Calculated properties

Compound, Space group, Case, Functional, Remark, Result
gas-phase reaction ZnMe2 → ZnMe + Me, -, -, ωB97M-V//PBE0-D3(BJ), this method missed its lab check, bond dissociation energy at 298 K (as an enthalpy) 311.4 kJ/mol; Gibbs free energy of reaction at 298 K and 1 bar 268 kJ/mol; Gibbs free energy of reaction at 500 K and 1 bar 237 kJ/mol; Gibbs free energy of reaction at 700 K and 1 bar 207 kJ/mol
amorphous In-Ga oxide (In:Ga = 1:1), -, "In atom (neighbours O at 2.08, 2.18, 2.20, 2.31 and 2.34 Å; H at 1.81 Å; nearest metal Ga at 3.10 Å; 1.81 Å from the defect) at an O vacancy holding one H (charge +1; as H on metal; the missing O was bonded to 3 In; nearest metals In at 2.0 Å, In at 2.2 Å, In at 2.5 Å, Ga at 3.4 Å and In at 3.4 Å)", HSE06 ΔSCF on r²SCAN geometries, "not checked against measurements; a learned potential made the glass; without the cell's charged background, about 0.2 eV higher per unit of positive charge", In 3d core-level binding energy shift relative to the In average in the defect-free film 0.32 eV
amorphous indium zinc oxide with an atomic In:Zn ratio of 1:3, -, "O atom (bonded to 2 In and 2 Zn; 2.78 Å from the defect) at an O vacancy (charge 0; the missing O was bonded to 2 In and 2 Zn; nearest metals In at 1.7 Å, Zn at 2.3 Å, In at 2.5 Å, Zn at 2.6 Å and Zn at 3.1 Å)", DFT-r2SCAN, not checked against measurements; a learned potential made the glass; it may ionize in a larger cell; includes a lasting rearrangement of the glass; with the core hole its sign may differ, "initial-state O 1s core-level binding energy shift relative to the O average in the defect-free film 0.16 eV; ΔE_B(O 1s, initial state) with respect to the same site in the defect-free cell 0.10 eV"
rhodium, "Fm-3m, No. 225", substitutional Ni, PBEsol + defect scattering theory, it's magnetic in only some functionals, residual resistivity per atomic percent in the dilute limit 1.07 μΩ cm per at.%
bare (111) face of copper, -, "reaction C4H10O3P* + H2O → BuPO3H2 + OH* at a full inhibitor layer of butylphosphonic acid (bound by BuPO3H2 → PC4H10O3* + ½ H2; 5.4 per nm²), cell footprint 1.48 nm², gas pressure set to 10 Pa", transition-state theory on optB88-vdW//r²SCAN+rVV10, r2SCAN+rVV10 missed its lab check on layers' densities and losses; includes a rearrangement of the surface; other bonds change too, "E_a(from adsorbed state, 250 °C) in the Arrhenius rate law 0.60 eV; log k (base 10, k in s⁻¹) for the surface reaction from the adsorbed state at 250 °C 7.7"
diamond cubic silicon, "Fd-3m, No. 227", "substitutional Se, charge +2, atom: Se with 4 Si at 2.51 Å, part of the defect", HSE06 ΔSCF on r²SCAN geometries, "such values missed their lab check, which had only other elements; one k-point can split like atoms by about 0.3 eV; less sure, as charge may have moved towards the hole", Se 3d XPS chemical shift vs. Se on the Si site (q = 0) 1.43 eV
a shorted capacitor of wurtzite AlN (0001) between Pt(111) electrodes, -, "8 cation planes thick, fcc Pt strained to fit the film, abrupt single-domain model", TASK on r²SCAN+rVV10 geometries, the same calculation in HSE06 missed its lab check; an electrode reconstructed, E_C − E_F at the interface that the polarisation points away from 4.39 eV; Φ_n (P pointing toward the interface) 4.40 eV; hole barrier Φ_h at the interface with negative bound polarization charge 1.61 eV; hole barrier height for polarization directed toward the interface 1.61 eV
amorphous indium zinc oxide with an atomic In:Zn ratio of 1:2, -, "O atom (neighbours Zn at 2.04 Å (which has 4 O), Zn at 2.08 Å (4 O), In at 2.19 Å (4 O), In at 2.20 Å (6 O); 2.49 Å from the defect) at an O vacancy (charge +2; the missing O was bonded to 4 In; nearest metals In at 2.4 Å, In at 2.4 Å, In at 2.5 Å, In at 2.7 Å and Zn at 3.0 Å)", LAK ΔSCF on r²SCAN geometries, "not checked against measurements; a learned potential made the glass; the structure isn't a minimum in HSE06; without the cell's charged background, about 0.2 eV higher per unit of positive charge", O 1s core-level binding energy shift relative to the O average in the defect-free film 0.26 eV
amorphous In-Ga-Zn oxide (In:Ga:Zn = 2:1:3), -, "O atom (bonded to 1 In and 3 Zn; 3.35 Å from the defect) at interstitial H (charge +1; as a hydroxyl; nearest metals Zn at 2.3 Å, Zn at 2.3 Å, Zn at 2.7 Å, Zn at 2.7 Å and Ga at 2.8 Å)", HSE06 on r²SCAN geometries, such values missed their lab check; a learned potential made the glass, ¹⁷O QCC (C_Q) -2.97 MHz
the gas-phase protolysis TaF5 + H2O2 → Ta(OOH)F4 + HF, -, -, PW6B95-D3(BJ)//ωB97X-D3(BJ), the same calculation in ωB97M-V missed its lab check on activation energies, enthalpy barrier at 298 K with respect to the free reactants on the singlet potential energy surface 17.4 kJ/mol
nickeline (nickel arsenide), -, -, LAK, not checked against measurements; the lattice has imaginary phonons at 295 K in one or more functionals, ballistic conductance per unit area across the (0001) plane 0.965 ×10¹⁵ S/m²; ballistic conductance per unit area across the (10-10) plane 0.811 ×10¹⁵ S/m²; ballistic conductance per unit area across the (11-20) plane 0.838 ×10¹⁵ S/m²; ballistic conductance per unit area across the (10-11) plane 0.834 ×10¹⁵ S/m²; orientation-averaged ballistic conductance per unit area 0.842 ×10¹⁵ S/m²
gaseous Ti(NEt2), -, name: (diethylamido)titanium, ωB97M-V//ωB97X-D3(BJ), "a ground state's spin is unsure; not a one-electron transition, so may not be a spectrum's first strong band", Ti(4s) character of the hole left by vertical ionisation 59 %; Ti(3d) character of the hole left by vertical ionisation 32 %; fraction of the vertically ionized orbital outside the occupied free-atom shells 7 %; r_rms of the orbital vacated on vertical ionisation 1.8 Å
"P42/nmc tetragonal HfO2, Sc on 6.25% of cation sites, compensating O vacancies on 1.56% of O sites", -, "lattice-matched to the polar phase's (111) plane under -1% biaxial strain, own minimum-energy orientation, cation disorder from a single Hf30Sc2O63 SQS", r²SCAN+rVV10, "this method missed its lab check; the tetragonal cell is distorted, and is tetragonal only on average", "tr(ε^S)/3 (static, relative) 31.7; static relative permittivity perpendicular to the film plane, strain held fixed, 4-fold axis inclined about 55° to the normal 31.9; lowest principal static κ at fixed strain 19.3; intermediate principal low-frequency dielectric constant at constant strain, ionic plus electronic 36.2; maximum principal value of the clamped static dielectric tensor (constant strain) 39.7"
gaseous InBr3(NHMe2)⁻, -, "doublet, anion of: tribromo(dimethylamine)indium", ωB97X-D3(BJ), -, zero-point vibrational energy 2.661 eV
the fcc Ir(111) / 4 atomic planes of CsCl-type RuAl(110) / fcc Ir(111) junction, -, "listed from the bottom up, matched at 15:8:15 surface cells, strained by up to 2.2%, close-packed rows parallel, the two leads twinned", DFT-r2SCAN, an idealized interface, "Bader charge transfer per unit area, bottom Ir (positive when this Ir donates electrons) -5.5 e/nm²; total Bader net charge of the RuAl divided by cross-sectional area 10.9 e/nm²; net charge per unit area of the top Ir from Bader analysis -5.5 e/nm²"
ruthenium aluminide, "Pm-3m, No. 221", "constant hydrostatic P = −2 GPa, tension ∥ [111], other σ_ij relaxed, σ and ε referenced to the state under P alone", RPBE, past the first instability in r2SCAN, true stress in tension at 15% strain 19.8 GPa; true stress in tension at 17.5% strain 19.9 GPa; true stress in tension at 20% strain 19.5 GPa; true stress in tension at 22.5% strain 19.6 GPa; true stress in tension at 25% strain 19.7 GPa; true stress in tension at 27.5% strain 19.6 GPa
"AlN(10-10), with one OH on each top Al and one H on each top N, after replacing 6.5 OH per nm² by F", -, "reaction OH(surface) + 1/2 F2(g) → F(surface) + 1/2 O2(g) + 1/2 H2(g), 0.93 nm² cell", r²SCAN+rVV10, not checked against measurements; the starting surface has a lower form, average reaction energy from zero to this coverage -0.79 eV
amorphous In-Ga-Zn oxide (In:Ga:Zn = 2:1:2), -, "O atom (bonded to 2 In, 1 Ga and 1 Zn at 1.93 to 2.14 Å), defect-free, quenched sample 1", LAK on r²SCAN geometries, such values missed their lab check; a learned potential made the glass, ¹⁷O QCC (C_Q) -1.66 MHz
A-lanthanum oxide, -, Ti substitutional on La, DFT-r2SCAN, -, "nearest-neighbour Ti–O distance, charge state +1 1.84 Å; magnitude of the Ti displacement from its lattice site for defect charge +1 0.74 Å; nearest-neighbour Ti–O distance, charge state 0 1.90 Å; magnitude of the Ti displacement from its lattice site for defect charge 0 0.62 Å; nearest-neighbour Ti–O distance, charge state -2 1.95 Å; magnitude of the Ti displacement from its lattice site for defect charge -2 0.91 Å"
the gas-phase dissociation In(OSiH3)⁺ → In⁺ + SiH3O, -, -, ωB97M-V//ωB97X-D3(BJ), not checked against measurements, dissociation energy at 0 K 0.83 eV
HfF3Cl⁺ → F⁺ + HfF2Cl in the gas phase, -, -, ωB97M-V//ωB97X-D3(BJ), not checked against measurements, dissociation energy at 0 K 12.28 eV
the gas-phase ion-pair formation e⁻ + ZnMe(NCO) → Zn(NCO)⁻ + CH3⁺ + e⁻, -, -, B2GP-PLYP-D3(BJ)//ωB97X-D3(BJ), not checked against measurements, "E_th (thermochemical, 0 K) 10.82 eV"
carbon substituting for silicon with added hydrogen close to the interface of SiO2 with the (0001) and (000-1) faces of 4H-SiC, -, "d = 5.8 Å into 4H-SiC, interface 1: SiO2/Si-face 4H-SiC(0001)", DFT-r2SCAN, one site in one model; not checked against measurements, binding energy (positive if bound) relative to interstitial H 7.0 Å into the 4H-SiC (Fermi level at the CBM of 4H-SiC) 1.09 eV
CH3C(CH)N adsorbed on CoSi(100) exposing both Co and Si atoms, -, -, rev-vdW-DF2, -, "adsorbate net charge from Bader charge analysis -1.89 e; adsorbate-induced work function change, one adsorbate per 1.17 nm² -0.53 eV; highest harmonic vibrational frequency of the adsorbate 3041 cm-1"